compound & functional & remark & induced surface stress [N/m] \\
\hline
⅔ H + ⅓ I on Si(111) at +0.5% strain & VASP (PBE) & counted from the hydrogen-terminated face & -0.0884 \\